Simulation summary

Crystal; Case; Functional; Remark; Result
clean W(110) surface; "reaction HfCp(NMe2)3 → Hf(C5H5)(NMe2)2* + NMe2* (HfCp(NMe2)3 = (cyclopentadienyl)tris(dimethylamido)hafnium) at a full inhibitor layer of hexanethiol (bound by HexSH → C6H13S* + ½ H2; 6.1 per nm²), lateral cell area 1.48 nm², under 10 Pa of gas"; transition-state theory on r2SCAN+rVV10; "not checked against measurements; a structure isn't fully relaxed; a surface atom is drawn up, over an unknown barrier; from a constrained structure, not a true saddle; with estimated vibrations"; "Arrhenius activation energy of the reaction from the adsorbed state at 250 °C 10.85 eV; log10 A (s⁻¹), reaction from the adsorbed state, 250 °C 8.2; log10 of the surface reaction rate constant relative to the adsorbed state, k in s⁻¹, T = 250 °C -96.3; lg of the reactive collision probability at the surface at 250 °C -112.3"
β-Si3N4(0001) with 6.0 OH/nm² and 6.0 NH/nm²; "reaction O-H* + Ru(tmm)(CO)3 → O-Ru(CO)3(tmm·H)* (Ru(tmm)(CO)3 = tricarbonyl(trimethylenemethane)ruthenium) at a full inhibitor layer of bis(dimethylamino)dimethylsilane (bound by SiMe2(NMe2)2 + H* → SiC4H12N* + C2H7N; 2.0 per nm²), less one molecule per cell,, lateral cell area 1.50 nm², under 10 Pa of gas"; transition-state theory on ωB97M-V//r2SCAN+rVV10; "not checked against measurements; the slab has a lower form; with estimated vibrations"; "Arrhenius activation energy of the reaction from the adsorbed state at 250 °C 1.42 eV; log10 of the surface reaction rate constant relative to the adsorbed state, k in s⁻¹, T = 250 °C -1.3; log10 of the rate constant of the reverse reaction in s⁻¹ at 250 °C 0.9; log10(forward TOF / s⁻¹) at 250 °C, without the back reaction -8.4"
a-SiO2 with a surface OH coverage of 4.1 per nm²; reaction OH* + HCOOH → O2CH* + H2O, lateral cell area 1.45 nm², under 10 Pa of gas; transition-state theory on r2SCAN+rVV10; "this method missed its lab check on sticking probabilities; a higher saddle may lie on the way; an unconfirmed saddle; one patch of a glass that a learned potential made; other bonds change too; the slab has a lower form; with estimated vibrations"; "Arrhenius activation energy of the reaction from the adsorbed state at 250 °C 0.89 eV; log10 A (s⁻¹), reaction from the adsorbed state, 250 °C 11.9; log10 of the surface reaction rate constant relative to the adsorbed state, k in s⁻¹, T = 250 °C 3.3; log10 of the rate constant of the reverse reaction in s⁻¹ at 250 °C 7.0; lg of the reactive collision probability at the surface at 250 °C -6.2"
clean Ru(0001) surface; "reaction [C6H5N]H* + Hf(OtBu)4 → [C6H5N]Hf(OtBu)3* + tBuOH (Hf(OtBu)4 = tetrakis(tert-butoxo)hafnium) at a full inhibitor layer of aniline (bound by aniline → C6H6N* + ½ H2; 1.9 per nm²), lateral cell area 1.57 nm², under 10 Pa of gas"; transition-state theory on optB88-vdW//r2SCAN+rVV10; "not checked against measurements; with estimated vibrations"; "Arrhenius activation energy of the reaction from the adsorbed state at 250 °C 0.68 eV; log10 of the surface reaction rate constant relative to the adsorbed state, k in s⁻¹, T = 250 °C 6.6; log10 of the rate constant of the reverse reaction in s⁻¹ at 250 °C 8.1; EA (Arrhenius) for volatile product desorption at 250 °C 0.92 eV; log10 of the desorption rate constant of the gaseous product in s⁻¹ at 250 °C 5.5; lg of the reactive collision probability at the surface at 250 °C -3.4"
a-Al2O3 with a surface OH coverage of 7.2 per nm²; "reaction O-H* + MoO2Cl2 → O-MoO2Cl* + HCl at a full inhibitor layer of bis(dimethylamino)dimethylsilane (bound by SiMe2(NMe2)2 + H* → SiC4H12N* + C2H7N; 1.8 per nm²), lateral cell area 1.11 nm², under 10 Pa of gas"; transition-state theory on optB88-vdW//r2SCAN+rVV10; "not checked against measurements; one patch of a glass that a learned potential made; the slab has a lower form; with estimated vibrations"; "Arrhenius activation energy of the reaction from the adsorbed state at 400 °C 1.08 eV; log10 of the surface reaction rate constant relative to the adsorbed state, k in s⁻¹, T = 400 °C 5.1; log10 of the rate constant of the reverse reaction in s⁻¹ at 400 °C 8.5; lg of the reactive collision probability at the surface at 400 °C -1.9"
clean Cu(111) surface; "reaction RuO4 → RuO3* + O* at a full inhibitor layer of 1,3-dimethylimidazol-2-ylidene (bound by IMe → C5H7N2* + ½ H2; 3.4 per nm²), lateral cell area 1.48 nm², under 10 Pa of gas"; transition-state theory on r2SCAN+rVV10; "not checked against measurements; the inhibitors move aside, over an unknown barrier; with estimated vibrations"; "Arrhenius activation energy of the reaction from the adsorbed state at 250 °C 0.91 eV; log10 A (s⁻¹), reaction from the adsorbed state, 250 °C 13.2; log10 of the surface reaction rate constant relative to the adsorbed state, k in s⁻¹, T = 250 °C 4.4; log10 of the rate constant of the reverse reaction in s⁻¹ at 250 °C 6.0; log10(forward TOF / s⁻¹) at 250 °C, without the back reaction 4.0"
pristine TiN(100); "reaction Ru(tmm)(CO)3 → Ru(tmm)(CO)2* + CO* (Ru(tmm)(CO)3 = tricarbonyl(trimethylenemethane)ruthenium) at a full inhibitor layer of benzotriazole (bound by benzotriazole → C6H4N3* + ½ H2; 5.0 per nm²), lateral cell area 1.78 nm², under 10 Pa of gas"; transition-state theory on rev-vdW-DF2//r2SCAN+rVV10; "not checked against measurements; a surface atom is drawn up, over an unknown barrier; from a constrained structure, not a true saddle; its electronic state is in doubt; with estimated vibrations"; "Arrhenius activation energy of the reaction from the adsorbed state at 250 °C 6.32 eV; log10 of the surface reaction rate constant relative to the adsorbed state, k in s⁻¹, T = 250 °C -49.6; lg of the reactive collision probability at the surface at 250 °C -65.2"
a-HfO2 with a surface OH coverage of 6.7 per nm²; reaction Ru(tmm)(CO)3 → Ru(tmm)(CO)2* + CO (Ru(tmm)(CO)3 = tricarbonyl(trimethylenemethane)ruthenium), lateral cell area 1.19 nm², under 10 Pa of gas; transition-state theory on ωB97M-V//r2SCAN+rVV10; "r2SCAN+rVV10 missed its lab check on sticking probabilities; one patch of a glass that a learned potential made; with estimated vibrations"; "Arrhenius activation energy of the reaction from the adsorbed state at 250 °C 1.62 eV; log10 of the surface reaction rate constant relative to the adsorbed state, k in s⁻¹, T = 250 °C -3.0; log10 of the rate constant of the reverse reaction in s⁻¹ at 250 °C 6.7; lg of the reactive collision probability at the surface at 250 °C -12.1"